First-principles data

Compound & Space group & System & Theory & Remark & Result & measured \\
\hline
rhombohedral Se & R-3 & at 4.5 GPa & rev-vdW-DF2 & - & hole mass (harmonic mean over directions) 0.190 m_e & Se (trigonal, P3121) at ambient pressure: hole mass 1.4 m_e (density-of-states) \\
tetragonal Mn4 Ni1 Pd3 & I4/mmm & - & r2SCAN meta-GGA & - & volume 14 Å³/atom & - \\
tetragonal Co1 Pd1 Ti4 & P4/mmm & - & DFT (PBEsol) & - & density 6.747 g/cm³; mean distance to the nearest neighbour 2.639 Å; lattice constant a 2.988 Å; lattice constant c 9.840 Å; mean distance from the Pd site to its 12 nearest neighbours 2.802 Å & - \\
hexagonal Ga2 Ir3 Sr1 & P6/mmm & +3.38% shear strain between [1-100] and [11-20] & DFT-LDA & doubtful & density of states within about 0.2 eV of the Fermi level 0.548 states/eV per atom & - \\
orthorhombic Al4 Co5 Cu1 Ti1 W1 & Pmmm & - & optPBE-vdW & doubtful: it includes the strain energy of another functional's geometry & formation energy -0.3 eV/atom & - \\
C7H6N2 & P21 & at 2 GPa & SCAN+rVV10 & - & mean electron effective mass 2.59 m_e & - \\
tetragonal Al2 Lu1 O6 Y1 & P4/mmm & - & HSE06 hybrid DFT & - & formation energy -3.3 eV/atom & - \\
hexagonal Ge2 Nb3 Si1 V3 & P$\bar{6}$2m & - & DFT (PBEsol) & - & net magnetic moment 0.3 μB/atom & - \\
monoclinic F6 N1 O2 P1 & C2/m & +2% biaxial strain in the (001) plane & r²SCAN+D3(BJ) & doubtful & lattice constant a 8.733 Å; lattice constant b 5.642 Å; lattice constant c 4.730 Å & - \\
orthorhombic Hg6 Pb2 S1 Se4 Te3 & Fmm2 & on the lattice of Pb2Cd6Se4Te3S & HSE06 hybrid DFT & - & mean distance to the nearest neighbour 2.720 Å; mean distance from the Hg site to its 4 nearest neighbours 2.738 Å & - \\
tetragonal hafnium titanate & P4/nmm & - & r2SCAN meta-GGA & - & density 8.066 g/cm³; mean distance to the nearest neighbour 2.126 Å; lattice constant a 3.484 Å; lattice constant c 9.850 Å; mean distance from the Ti site to its 8 nearest neighbours 2.113 Å & HfTiO4 (Pbcn): density 7.21 g/cm³ \\
Zr2Ta3Cr & R-3m & - & PET-OMat-S (machine-learned potential) & - & volume 19 Å³/atom & - \\